Simulation summary

Task: estimate the DFT-r2SCAN result for an O vacancy with one H 6.0 Å away (charge 0; as H on metal; the missing O was bonded to 1 In and 2 Ga; the metals nearest to the vacant site are In at 2.0 Å, Zn at 2.2 Å, Ga at 2.5 Å, Ga at 3.0 Å and In at 3.1 Å) in amorphous In-Ga-Zn oxide (In:Ga:Zn = 2:3:1) (remark: not checked against measurements; a learned potential made the glass; this form is never the stable one in HSE06).
Answer: standard deviation of the whole ESR pattern from In, Ga and H hyperfine splittings 443.4 mT, standard deviation of the whole ESR pattern from In, Ga and H hyperfine splittings (without the nucleus that adds most) 27.0 mT and participation ratio of the spin (as a share of a cell of about 170 atoms) 0.041

Q: What does HSE06 on r²SCAN geometries give for an O vacancy (charge +1) in amorphous In-Ga-Zn oxide (In:Ga:Zn = 1:2:1) (remark: not checked against measurements; a learned potential made the glass; such forms are almost never the stable ones; some sites may ionize in a larger cell; some sites aren't minima in HSE06)?
A: The standard deviation of the whole ESR pattern from In, Ga and H hyperfine splittings (mean over 34 sites) is 199.8 mT, the standard deviation of the whole ESR pattern from In, Ga and H hyperfine splittings (lowest of 34 sites) is 19.4 mT, the standard deviation of the whole ESR pattern from In, Ga and H hyperfine splittings (highest of 34 sites) is 773.8 mT and the scatter (1σ) of the standard deviation of the whole ESR pattern from In, Ga and H hyperfine splittings (over 34 sites) is 195.3 mT.